DFT results

Within transition-state theory on HSE06-D3(BJ)//r²SCAN+rVV10 with a ωB97M-V cluster correction, the etch step (*Si)2(*SiCl)SiCl + MeOH(g) → (*Si)2(*SiCl)Si(OCH3) + HCl(g) (MeOH replacing Cl) on Si(100)-(2×1), with one Cl on each dimer atom (1.18 nm² cell) (remark: r2SCAN+rVV10 missed its lab check on barriers) is found to have a log10 of the reaction rate per free site in s⁻¹ from the gas phase at 1 Torr and 25 °C of -6.8, a log10 of the reaction rate per free site in s⁻¹ from the gas phase at 1 Torr and 250 °C of -3.5, a log10 of the reaction rate per free site in s⁻¹ from the gas phase at 1 Torr and 600 °C of -1.6, a log10 of the rate constant in s⁻¹ for reaction from the adsorbed state at 25 °C of 0.6 and a log10 of the rate constant in s⁻¹ for reaction from the adsorbed state at 250 °C of 4.7.
The ligand transfer F* + SiCl2(CH3)2 → Cl* + SiFCl(CH3)2, which hands Cl to a top Si atom (originally bonded to 3 O and 1 F) on amorphous SiO2 with 4.1 F per nm² (1.45 nm² cell) was studied in transition-state theory on ωB97M-V//r²SCAN+rVV10 (remark: r2SCAN+rVV10 missed its lab check on barriers; one patch of a glass that a learned potential made), where its log10 of the reaction rate per free site (s⁻¹) from the gas at 1 Torr and 150 °C equals -16.3, its log10 of the reaction rate per free site (s⁻¹) from the gas at 1 Torr and 250 °C equals -13.1, its log10 of the reaction rate per free site (s⁻¹) from the gas at 1 Torr and 350 °C equals -11.0, its log10 of the rate constant (s⁻¹) from the adsorbed state at 150 °C equals -10.9, its log10 of the rate constant (s⁻¹) from the adsorbed state at 250 °C equals -6.6 and its log10 of the rate constant (s⁻¹) from the adsorbed state at 350 °C equals -3.7.